Simulation summary

Crystal  Symmetry  System  Functional  Result
CsI$_2$  C2/m  +4.5% [010]/[100] shear strain  PBEsol  lowest optical phonon at the zone centre (negative if imaginary) 11.56 cm⁻¹; mean electronic relative permittivity 4.611; long-wavelength refractive index (mean over directions) 2.147
spinel GeSi$_2$N$_4$  -  at 7.5 GPa  PBEsol  lowest optical phonon at the zone centre (negative if imaginary) 264.7 cm⁻¹; mean lattice thermal conductivity at 300 K 110.1 W/(m K); mean lattice thermal conductivity at 300 K with a single isotope of each element 122.4 W/(m K)
In$_3$AlAsP$_3$  Pmm2  -  PBEsol  lowest optical phonon at the zone centre (negative if imaginary) 61.29 cm⁻¹
HgCN$_2$  P2$_1$/c  under biaxial strain of -3% in the (010) plane  r2SCAN+rVV10  lowest optical phonon at the zone centre (negative if imaginary) 29.20 cm⁻¹
Rb$_2$PtSe$_2$  Immm  under biaxial strain of +3.6% in the (100) plane  PBEsol  lowest optical phonon at the zone centre (negative if imaginary) 44.47 cm⁻¹; mean electronic relative permittivity 5.902; long-wavelength refractive index (mean over directions) 2.429
CoNiAgIr  Pmm2  uniaxial ε_[010] = +1%, ε$_⊥$ = 0  r2SCAN  lowest optical phonon at the zone centre (negative if imaginary) 76.31 cm⁻¹
ReNi$_5$  P-62m  -  HSE06  lowest optical phonon at the zone centre (negative if imaginary) 131.2 cm⁻¹
Zr$_5$TaSi$_4$  P4/m  -  PBEsol  lowest optical phonon at the zone centre (negative if imaginary) 107.4 cm⁻¹; resistivity from phonons at 300 K (in the basal plane) 22.15 μΩ cm; resistivity from phonons at 300 K (along c) 21.21 μΩ cm; electron-phonon coupling constant λ 0.273; electrons' mean free path at 300 K 7.468 nm
MgZn$_4$Te$_4$S  I-4  -  PET-MAD-S 1.6 (machine-learned potential)  lowest optical phonon at the zone centre (negative if imaginary) 65.18 cm⁻¹
Rb$_2$OsO$_2$F$_4$  C2/m  -  SevenNet-l3i5 (machine-learned potential)  lowest optical phonon at the zone centre (negative if imaginary) 54.76 cm⁻¹
CdHg3ZnTe5  Imm2  at 2 GPa  r2SCAN  lowest optical phonon at the zone centre (negative if imaginary) 10.46 cm⁻¹
Rh$_2$In$_3$  P-3m1  -0.8% uniaxial deformation along [0001]  PBEsol  lowest optical phonon at the zone centre (negative if imaginary) 104.3 cm⁻¹